First-principles data

Formula & Space group & Theory & Density of states N(E) averaged over approximately E$_F$ ± 0.4 eV [states/eV per atom] \\
\hline
monoclinic La$_6$As$_2$S & C2/m, monoclinic & r2SCAN+rVV10 & 0.943 \\